Calculated properties

Task: estimate the scalar-relativistic r2SCAN result for a neutral Al atom interacting with a neutral Bi atom in vacuum (lowest electronic state found).
Answer: energy of the second-lowest electron configuration found relative to the lowest at r = 0.25 Å 0.02 eV, energy of the second-lowest electron configuration found relative to the lowest at r = 0.3 Å 0.03 eV, energy of the second-lowest electron configuration found relative to the lowest at r = 0.35 Å 0.37 eV, energy of the second-lowest electron configuration found relative to the lowest at r = 0.4 Å 0.17 eV, energy of the second-lowest electron configuration found relative to the lowest at r = 0.45 Å 0.32 eV and energy of the second-lowest electron configuration found relative to the lowest at r = 0.5 Å 0.36 eV

Task: estimate the scalar-relativistic r2SCAN result for a neutral Ag atom interacting with a neutral I atom in vacuum (lowest electronic state found).
Answer: energy of the second-lowest electron configuration found relative to the lowest at r = 0.9 Å 0.35 eV

Task: estimate the scalar-relativistic r2SCAN result for an isolated pair of neutral He and Zn atoms (lowest electronic state found).
Answer: energy of the second-lowest electron configuration found relative to the lowest at r = 0.25 Å 0.45 eV, energy of the second-lowest electron configuration found relative to the lowest at r = 0.3 Å 0.39 eV, energy of the second-lowest electron configuration found relative to the lowest at r = 0.35 Å 0.35 eV, energy of the second-lowest electron configuration found relative to the lowest at r = 0.4 Å 0.31 eV, energy of the second-lowest electron configuration found relative to the lowest at r = 0.45 Å 0.24 eV and energy of the second-lowest electron configuration found relative to the lowest at r = 0.5 Å 0.13 eV

Task: estimate the scalar-relativistic r2SCAN result for a neutral He atom interacting with a neutral Be atom in vacuum (lowest electronic state found).
Answer: energy of the second-lowest electron configuration found relative to the lowest at r = 0.05 Å 0.36 eV, energy of the second-lowest electron configuration found relative to the lowest at r = 0.07 Å 0.73 eV, energy of the second-lowest electron configuration found relative to the lowest at r = 0.125 Å 0.24 eV, energy of the second-lowest electron configuration found relative to the lowest at r = 0.15 Å 0.61 eV, energy of the second-lowest electron configuration found relative to the lowest at r = 0.3 Å 0.78 eV and energy of the second-lowest electron configuration found relative to the lowest at r = 0.35 Å 0.54 eV

Task: estimate the scalar-relativistic r2SCAN result for a neutral Ar atom interacting with a neutral Rh atom in vacuum (lowest electronic state found).
Answer: energy of the second-lowest electron configuration found relative to the lowest at r = 1.4 Å 0.52 eV, energy of the second-lowest electron configuration found relative to the lowest at r = 1.5 Å 0.36 eV, energy of the second-lowest electron configuration found relative to the lowest at r = 1.6 Å 0.09 eV, energy of the second-lowest electron configuration found relative to the lowest at r = 1.8 Å 0.29 eV, energy of the second-lowest electron configuration found relative to the lowest at r = 2 Å 0.33 eV and energy of the second-lowest electron configuration found relative to the lowest at r = 2.2 Å 0.26 eV

Task: estimate the scalar-relativistic r2SCAN result for an isolated pair of neutral Zn atoms (lowest electronic state found).
Answer: energy of the second-lowest electron configuration found relative to the lowest at r = 0.7 Å 0.22 eV, energy of the second-lowest electron configuration found relative to the lowest at r = 0.8 Å 0.52 eV, energy of the second-lowest electron configuration found relative to the lowest at r = 0.9 Å 0.67 eV, energy of the second-lowest electron configuration found relative to the lowest at r = 1 Å 0.62 eV, energy of the second-lowest electron configuration found relative to the lowest at r = 1.1 Å 0.19 eV and energy of the second-lowest electron configuration found relative to the lowest at r = 1.2 Å 0.62 eV

Task: estimate the scalar-relativistic r2SCAN result for an isolated pair of neutral B and Al atoms (lowest electronic state found).
Answer: energy of the second-lowest electron configuration found relative to the lowest at r = 0.25 Å 0.67 eV, energy of the second-lowest electron configuration found relative to the lowest at r = 0.3 Å 0.04 eV, energy of the second-lowest electron configuration found relative to the lowest at r = 0.35 Å 0.15 eV, energy of the second-lowest electron configuration found relative to the lowest at r = 0.4 Å 0.42 eV, energy of the second-lowest electron configuration found relative to the lowest at r = 0.45 Å 0.78 eV and energy of the second-lowest electron configuration found relative to the lowest at r = 0.6 Å 0.85 eV

Task: estimate the scalar-relativistic r2SCAN result for a neutral Tc atom interacting with a neutral Lu atom in vacuum (lowest electronic state found).
Answer: energy of the second-lowest electron configuration found relative to the lowest at r = 0.35 Å 0.01 eV, energy of the second-lowest electron configuration found relative to the lowest at r = 0.4 Å 0.44 eV, energy of the second-lowest electron configuration found relative to the lowest at r = 1.5 Å 0.99 eV, energy of the second-lowest electron configuration found relative to the lowest at r = 1.6 Å 0.31 eV, energy of the second-lowest electron configuration found relative to the lowest at r = 1.8 Å 0.75 eV and energy of the second-lowest electron configuration found relative to the lowest at r = 2 Å 0.21 eV